Computed values

Within HSE06-D3(BJ)//r2SCAN+rVV10, the reaction SiH2Cl2(g) → SiHCl2* + H* (dissociative adsorption; SiHCl2 goes to the B atom and H to the Ge atom) at the two atoms of one dimer (bare Ge and bare B) on bare germanium (001) wafer surface, 2×1 reconstructed (2.56 nm² slab cell) (remark: not checked against measurements; one fragment hasn't reached its own site; other bonds change too) is found to have a reaction energy (from the separated reactants to the product) of -1.73 eV.
Within rev-vdW-DF2, the elementary step SiF3I* + * → SiF2I* + F* on Mo5Si3(110) with Si termination (remark: not checked against measurements) is found to have a reaction energy (each species adsorbed separately) of -0.62 eV.
the reaction Ir(EtCp)(chd)* → Ir(cyclo[C(CH2CH2)CHCHCHCH])(chd)* + H* on Ir(100) (chd: 1,3-cyclohexadiene) was studied in optB88-vdW//rev-vdW-DF2 (remark: this method puts whole depositions too far uphill; an adsorbed state has a lower form, perhaps behind a barrier; an adsorbate's ring lies on the surface, and has nearly left its metal), where its reaction energy (each species adsorbed separately) equals -3.91 eV.
Within RPBE//rev-vdW-DF2, CH3CH2OH* → CH3CHOH* + H* on Mo(110) precovered with 8.9 Cl/nm² (simulation cell of 1.12 nm² in the surface plane) (remark: not checked against measurements; the layer rearranges into a higher form than its reference, and a lower one may exist; an adsorbed state may be short-lived) is found to have a reaction energy (each species adsorbed separately) of 2.51 eV.